First-principles data

vdW-DF-cx predicts that BaPtZn in P63/mmc (remark: doubtful: it includes the strain energy of another functional's geometry) has an energy of formation of -0.64 eV/atom. r²SCAN gives Ca6PtO8 in Fm-3m a lattice constant a of 9.444 Å, a density of 4.444 g/cm³ and a mean distance to the nearest neighbour of 2.232 Å. GGA-PBEsol gives CsCl-type ruthenium aluminide (+1.5% [001]/[110] shear strain) a density of states within about 0.2 eV of the Fermi level of 0.779 states/eV per atom, a mean Fermi velocity of 5.651 10⁵ m/s, an energy relative to the unstrained cell of 1.269 meV/atom and a shear stress of 2.067 GPa. PBEsol+D3(BJ) gives Mg3S2Se in Immm a lowest optical phonon at the zone centre (negative if imaginary) of 128.4 cm⁻¹, a mean electronic relative permittivity of 5.900 and a long-wavelength refractive index (mean over directions) of 2.429. r²SCAN predicts that ordered CdSn0.5Si0.5P2 in I-4 (ε_biax = -1.2% in the (110) plane) has a lowest optical phonon at the zone centre (negative if imaginary) of 62.23 cm⁻¹, a mean electronic relative permittivity of 10.03 and a long-wavelength refractive index (mean over directions) of 3.168. GGA-PBEsol predicts that NbW3 in Ama2 has a phonon-limited resistivity at 300 K of 31.3 μΩ cm. GGA-PBEsol predicts that RbPN2 in Fd-3m (remark: doubtful) has an energy of formation of -0.63 eV/atom. r²SCAN predicts that Sr2CaZn in P4mm has a volume of 38.8 Å³/atom. GGA-PBEsol gives Cu3Sc2Zn in P-3m1 a density of states within about 0.2 eV of the Fermi level of 0.612 states/eV per atom, a shear modulus (Hill average) of 26.76 GPa, a Young's modulus (Hill average) of 74.01 GPa, an elastic constant C11 of 139.9 GPa, an elastic constant C12 of 106.6 GPa and an elastic constant C13 of 68.74 GPa. MS-B86bl gives Mo2Se6Ti in P3m1 (ε_biax = -1% in the (0001) plane) a density of states within about 0.2 eV of the Fermi level of 0.127 states/eV per atom. WC gives CrV5 in P4/mmm (at the lattice parameters of Ta5Cr) (remark: doubtful) a net moment of 0.26 μB/atom. HSE12 gives ordered Mg0.75Hg0.25Se0.5Te0.5 in P3m1 (at the lattice parameters of Cd3HgSe2Te2) a calculated band gap of 1.57 eV. PET-MAD-S 1.6 (machine-learned potential) gives YTiP2 in R-3m a volume of 18.8 Å³/atom. DSH gives AcCsSeTe in R3m (-2.4% [0001] uniaxial strain, lateral dimensions fixed) a calculated band gap of 3.35 eV. r²SCAN gives ordered Cs0.5Na0.5MgSb in P-3m1 (at the lattice parameters of CsNaCd2Sb2) a lowest optical phonon at the zone centre (negative if imaginary) of 42.76 cm⁻¹. HSE gives W8Hg in I4/mmm (+2.4% uniaxial strain along [001]) a density of states within about 0.2 eV of the Fermi level of 0.566 states/eV per atom, an energy relative to the unstrained cell of 9.725 meV/atom and a uniaxial stress, positive in tension of 8.021 GPa. r²SCAN gives CaIrMnSi2 in I-4m2 (remark: without LO-TO splitting) a top optical phonon of 392 cm-1. GGA-PBEsol gives ordered Mg0.5Zn0.5GeP2 in I-4 a volume of 20.8 Å³/atom. r²SCAN gives S6Se2SnTiZr2 in Cm a density of states within about 0.4 eV of the Fermi level of 0.121 states/eV per atom. GGA-PBEsol gives CuGe2RuSr in I-4m2 a volume of 18.4 Å³/atom. r2SCAN+rVV10 predicts that Cu2RhSc in P4/mmm has a density of states within about 0.2 eV of the Fermi level of 0.182 states/eV per atom and a mean Fermi velocity of 5.267 10⁵ m/s. r2SCAN+rVV10 predicts that BaCd2F6 in Immm has a volume of 14.9 Å³/atom. TPSSh predicts that Sn2SiGeSe8 in P-1 has a calculated band gap of 0.63 eV. LDA predicts that B2CrRe in Amm2 has a density of states within about 0.2 eV of the Fermi level of 0.610 states/eV per atom and a mean Fermi velocity of 4.280 10⁵ m/s.